Simulation summary

The band of the Si-O stretch of OH bonded to Hf and Si (one mode per cell) at the reacting site before the step O-HfBr3* + H2O → O-HfBr2(OH)* + HBr (earlier: HfBr4 binds at O-H and loses Br as HBr) on Q³ α-cristobalite SiO2(101) surface (4.9 SiOH nm⁻²) (1.6 nm² cell) was studied in rev-vdW-DF2 (remark: not checked against measurements; less sure, as it couples to atoms that were held), where its infrared band strength per cell for out-of-plane polarisation equals 38 km/mol.